Q: What does DFT (PBE) give for a neutral O vacancy (site 1 of 6) in monoclinic ordered W0.5Mo0.5O3 [Pm] (32-atom cell, from the pure elements) (remark: doubtful: it includes the strain energy of another functional's geometry)?
A: The energy of formation is 2.4 eV.

Q: What does DFT (PBE) give for the (11-20) surface of CoAuIn4 [R-3m] (6.8 Å film)?
A: The density of states within about 0.2 eV of the Fermi energy is 0.716 states/eV per atom.

Task: estimate the PBE+D3(BJ) result for a neutral Li interstitial in 2H-MoSe2 [P63/mmc] (24-atom cell, Se-rich).
Answer: energy of formation -0.4 eV

Q: What does DFT (PBEsol) give for the (11-20) surface of Co6Cu [R-3m] (6.1 Å film)?
A: The density of states within about 0.2 eV of the Fermi energy is 1.081 states/eV per atom, the near-EF spin polarization is -68.83 % and the maximum local spin moment is 1.853 μB.

Q: What does DFT-LDA give for a neutral vanadium antisite on the Si site (site 1 of 2) in orthorhombic Si4Ti3V [Pmmm] (32-atom cell, from the pure elements) (remark: doubtful: it includes the strain energy of another functional's geometry)?
A: The energy of formation is 0.5 eV.

Task: estimate the DFT (PBEsol) result for Hg substituting for In (site 1 of 2) in In3AlP2As2 [Pmm2] (16.7% Hg).
Answer: computed largest spacing between adjacent energy levels near the Fermi level 0.310 eV and computed gap between the highest occupied and lowest unoccupied levels 0.000 eV

Q: What does DFT (r2SCAN) give for tetragonal Co2Fe3Ni [P4/mmm] (remark: doubtful: it includes the strain energy of another functional's geometry)?
A: The formation enthalpy is -0.1 eV atom⁻¹.

Task: estimate the PBE+D3(BJ) result for α-arsenic telluride (remark: doubtful).
Answer: conduction-band effective mass 0.13 m_0
In experiments on it, the electron mass is 0.36 m_e (300 K).

Task: estimate the DFT (PBE) result for a W substitutional on Mo (site 2 of 2) in delta-molybdenum mononitride [P63mc] (1 in 16).
Answer: substitution energy 0.4 eV

Task: estimate the PBE0@PBE result for a (11-20) film of SrPbCl4 (about 8 Å thick ({110} on the underlying cubic axes), with Ge for the outermost Pb).
Answer: computed bandgap energy 5.3 eV

Q: What does WC give for a (10-10)-oriented surface of merenskyite (palladium ditelluride) (7.1 Å film) (remark: doubtful: it includes the strain energy of another functional's geometry)?
A: The E_surf is 0.5 J/m².

Q: What does DFT (PBEsol) give for a (001) film of CoNiGeSi (about 9 Å thick (on the ordered crystal's own axes), with Ru for the outermost Co)?
A: The computed bandgap energy is 0.0 eV.

Q: What does rev-vdW-DF2 give for the (010) surface of Fe3CoPdNi [Amm2] (7.3 Å film) (remark: doubtful: it includes the strain energy of another functional's geometry)?
A: The E_surf is 2.5 J/m².

Q: What does DFT-LDA give for a (100)-oriented tetragonal dizirconium silicide surface [I4/mcm] (13.1 Å film)?
A: The computed bandgap energy is 0.0 eV.
In the lab, bulk Zr2Si (tetragonal, I4/mcm) shows a band gap of 0 eV (metallic, no gap).

Task: estimate the DFT (r2SCAN) result for a (0001)-oriented hexagonal lutetium oxide surface (11.5 Å film) (remark: doubtful: it includes the strain energy of another functional's geometry).
Answer: E_surf 1.0 J/m²

Task: estimate the PBE0@PBE result for a sheet of In3Se2S [Cm] (1 layer).
Answer: ionisation energy 6.9 eV

Q: What does PET-MAD-S 1.6 (machine-learned potential) give for a (11-20)-oriented trigonal ordered Hg0.5Zn0.5Se0.5Te0.5 surface [P3m1] (10.8 Å film)?
A: The E_surf is 0.2 J/m².

Task: estimate the rigid-ion Morse (force field) result for the (001) surface of ScAlO3 [C2/m] (6.4 Å film).
Answer: E_surf 1.3 J/m²

Task: estimate the DFT (PBEsol) result for a (11-20)-oriented CNb2S MAX phase surface (4.9 Å film).
Answer: E_surf 2.1 J/m²

Q: What does DFT (PBEsol) give for a (11-20)-oriented rhombohedral ordered YSc0.5In0.5N2 surface [R-3m] (8.3 Å film)?
A: The ionisation energy is 3.1 eV.

Task: estimate the revPBE+D3(BJ) result for a sheet of γ-GaSe [R3m] (1 layer).
Answer: ionisation energy 5.8 eV
In experiments on GaSe (phase not stated), the ionisation energy is 5.4 eV.

Task: estimate the DFT (r2SCAN) result for a N substitutional on C in hexagonal As2CSc2Sr2 [P-6m2] (1 in 4).
Answer: density of states within about 0.4 eV of the Fermi energy 0.264 states/eV per atom

Task: estimate the revPBE+D3(BJ) result for a neutral N vacancy (site 3 of 4) in monoclinic ordered MgGe0.5Si0.5N2 [Pc] (32-atom cell, from the pure elements) (remark: doubtful: it includes the strain energy of another functional's geometry).
Answer: energy of formation 4.2 eV

Q: What does DFT-LDA give for monoclinic ordered In0.5Sc0.5N [Cm]?
A: The computed largest spacing between adjacent energy levels near the Fermi level is 1.733 eV and the computed gap between the highest occupied and lowest unoccupied levels is 1.733 eV.